First-principles data

We ran r2SCAN meta-GGA on La2CoSi [P21/m] and found that its density is 5.99 g/cm³, its energy above competing phases is 89 meV/atom, its cohesive energy is 4.71 eV/atom and its states at Fermi level is 0.81 per eV per atom.
When a (100)-oriented Cs2Hg3I8 surface [Cm, #8] is calculated with r2SCAN meta-GGA, the surface energy is 0.1 J/m².
When Fe3GaAl2 [P4/mmm, #123] is calculated with r2SCAN meta-GGA, the bulk modulus is 141 GPa.
When NiAu7 [Fm-3m, #225] is calculated with r2SCAN meta-GGA, the formation energy is 0.1 eV per atom.
When CsFeF3 [C2/c, #15] is calculated with PBEsol+DMFT at 600 K, the share of one kind of magnetic ion in the states at the poorer edge of the gap by DMFT is 94 %.
When the (010) surface of TiTaSi [Fddd] is calculated with r2SCAN meta-GGA, the work function is 3.9 eV.
When Ca2NdFeO6 [Pc, #7] is calculated with r2SCAN meta-GGA (remark: 4f moments left out), the largest atomic moment is 2.41 μB, the magnetisation is 0.00 T and the lead of parallel spins over the best other order is -4 meV per magnetic atom.
We ran the RPA on the spins' coupling (on r²SCAN+U's orbitals) on AgCoPO4 [P-1, #2] (remark: too small to rank the orders) and found that its lead of parallel spins by the RPA is -2 meV per magnetic atom.